DFT results

Cr at the Rh(111)/α-quartz SiO2(0001) coincidence interface with O-terminated SiO2, substituting on the most compressed Rh site, one solute atom per 0.81 nm², matched at 13:4 surface cells, rotated by 13.9°, SiO2 strained by -1.5% and -1.5%
functional: r2SCAN
remark: not checked against measurements; an idealized interface, with no sites tried inside the SiO2
segregation energy from a substitutional site in bulk Rh (negative if bound): -1.30 eV

Si solute at the CSL-matched Rh(111)‖Ti(0001) interface, 1.00 nm² of interface per solute atom, supercell with 16:13 surface cells, rotation angle 13.9°, in-plane strains in Ti of 1.6% and 1.6%
functional: r2SCAN
remark: not checked against measurements; an idealized interface, with no sites tried inside the Ti; a lower structure may exist
segregation energy from a substitutional site in bulk Rh (negative if bound) (most stable site): 0.06 eV

manganese at the coincidence-lattice interface between the (111) face of Rh and the (001) face of TiN, substituting on the most compressed Rh site, one solute atom per 1.00 nm², matched at 16:11 surface cells, rotated by 4.3°, TiN strained by 2.4% and -0.8%
functional: r2SCAN
remark: not checked against measurements; an idealized interface, with no sites tried inside the TiN
segregation energy from a substitutional site in bulk Rh (negative if bound): -0.11 eV